1. (010) RhSn4 surface in Ccce, orthorhombic, 11.5 Å film: HSE06 (remark: doubtful: it includes the strain energy of another functional's geometry) γ_surf 0.6 J m⁻²
2. (001) SrIn2I4 surface in C2/m, monoclinic, 16.4 Å film: HSE06 γ_surf 0.0 J m⁻²
3. (11-20) ordered LaAs0.5Sb0.5 surface in P6_3/mmc, hexagonal, 4.4 Å film: HSE06 (remark: doubtful: it includes the strain energy of another functional's geometry) γ_surf 0.8 J m⁻²
4. (110) NbV5W4 surface in P4/mmm, tetragonal, 6.5 Å film: PET-OMAD-S (machine-learned potential) γ_surf 2.9 J m⁻²
5. (010) ordered Cd0.5Zn0.5S0.5Se0.5 surface in Pm, monoclinic, 10.1 Å film: MACE-MPA-0 (machine-learned potential) γ_surf 0.2 J m⁻²
6. (001) ScTaGa surface in P4/nmm, tetragonal, 14.9 Å film: r²SCAN+D3(BJ)-ATM γ_surf 1.2 J m⁻²
7. (110) Sn2Zr3Se8 surface in C2/m, monoclinic, 20.0 Å film: PET-OMAD-S (machine-learned potential) γ_surf 0.4 J m⁻²
8. Pt4NiCu4 in I4/mmm, (001) surface, 3.7 Å film: LDA (remark: doubtful: it includes the strain energy of another functional's geometry) γ_surf 2.6 J m⁻²
9. Cr2GaC in R3m, (11-20) surface, 7.1 Å film: PET-OMat-S (machine-learned potential) γ_surf 2.3 J m⁻²
10. (100) β-silver gallate surface, 8.2 Å film: r²SCAN+rVV10 (remark: doubtful: it includes the strain energy of another functional's geometry) γ_surf 1.1 J m⁻²
11. (110) SrAsH surface in P2_1/m, monoclinic, 15.8 Å film: r²SCAN γ_surf 0.4 J m⁻²
12. (11-20) Ga5N2PAs2 surface in R3m, rhombohedral, 7.3 Å film: HSE06 (remark: doubtful: it includes the strain energy of another functional's geometry) γ_surf 0.2 J m⁻²
13. (10-10) Co2NiGa3 surface in P-3m1, trigonal, 7.0 Å film: PBEsol γ_surf 1.8 J m⁻²
14. (100) Y3Ge2 surface in P4/mbm, tetragonal, 3.8 Å film: PBEsol γ_surf 1.5 J m⁻²
15. LaNiRhSn2 in P4/nmm, (100) surface, 8.8 Å film: HSE06 (remark: doubtful: it includes the strain energy of another functional's geometry) γ_surf 1.2 J m⁻²
16. HfIrAl2 in Cmcm, (010) surface, 14.3 Å film: HSE06 (remark: doubtful: it includes the strain energy of another functional's geometry) γ_surf 2.0 J m⁻²
17. (100) Nb4Pt surface in Fmmm, orthorhombic, 6.9 Å film: WC (remark: doubtful: it includes the strain energy of another functional's geometry) γ_surf 2.9 J m⁻²
18. (110) InAu2Sb surface in P4/mmm, tetragonal, 11.2 Å film: rev-vdW-DF2 (remark: doubtful: it includes the strain energy of another functional's geometry) γ_surf 0.5 J m⁻²
19. rubidium hexaiodopalladate(IV) (Rb2PdI6) in Fm-3m, cubic, (111)-oriented surface, 19.1 Å film: MACE-MPA-0 (machine-learned potential) γ_surf 0.0 J m⁻²
20. (001) Mg5Pt6In surface in Immm, orthorhombic, 12.5 Å film: LDA (remark: doubtful: it includes the strain energy of another functional's geometry) γ_surf 1.9 J m⁻²
21. (010) Au7Ag5 surface in C2/m, monoclinic, 13.0 Å film: r²SCAN γ_surf 1.1 J m⁻²
22. (110) RhPt2Al3 surface in P4/mmm, tetragonal, 8.2 Å film: r²SCAN+SOC γ_surf 1.5 J m⁻²
23. SrPtZn in P-6m2, (11-20) surface, 4.3 Å film: r²SCAN+rVV10 γ_surf 1.0 J m⁻²
24. (110) La4RuAu surface in C2/c, monoclinic, 13.9 Å film: r²SCAN+SOC (remark: doubtful: it includes the strain energy of another functional's geometry) γ_surf 0.7 J m⁻²
25. Sc8RuCu2 in C2/m, (110) surface, 13.4 Å film: HSEsol (remark: doubtful: it includes the strain energy of another functional's geometry) γ_surf 1.7 J m⁻²
26. (110) Fe2Nb2O7 surface in C2/m, monoclinic, 10.0 Å film: PBEsol γ_surf 0.3 J m⁻²
27. (100) TaRh surface in Pmma, orthorhombic, 13.6 Å film: r²SCAN+rVV10 (remark: doubtful: it includes the strain energy of another functional's geometry) γ_surf 2.6 J m⁻²
28. (001) Ir2Rh surface in I4_1/amd, tetragonal, 5.7 Å film: PBEsol γ_surf 3.1 J m⁻²
29. (001) In2ZrCl6 surface in C2/m, monoclinic, 11.5 Å film: HSE06 (remark: doubtful: it includes the strain energy of another functional's geometry) γ_surf 0.0 J m⁻²
30. Y3Au2Zn in P4/mmm, (110) surface, 10.1 Å film: r²SCAN γ_surf 1.1 J m⁻²
31. (110) Sc2Ag3Ga2 surface in Cmmm, orthorhombic, 12.0 Å film: HISS (remark: doubtful: it includes the strain energy of another functional's geometry) γ_surf 1.2 J m⁻²
32. (100) tetragonal MnRh2Sb surface, 4.1 Å film: HSE06 (remark: doubtful: it includes the strain energy of another functional's geometry) γ_surf 1.4 J m⁻²